[DFT-r2SCAN] Sc₂CuNi₅Ge in Cm, no. 8: mean distance from Ni to its 9 nearest neighbours = 2.514 Å, mean distance from Cu to its 9 nearest neighbours = 2.496 Å